First-principles data

CuIn2Sb2 in P21/c | GGA-PBEsol | bulk modulus 57 GPa